1. NaMg4P3 (R-3m): HSE06 theoretical band gap 2.0 eV